Simulation summary

compound & symmetry & case & theory & density of states within about 0.4 eV of the Fermi energy [states/eV per atom] & largest on-site spin moment [μ_B] \\
\hline
Pt & Fm-3m & Ni substituting for Pt, 12.5% Ni & LDA & 1.695 & 0.000 \\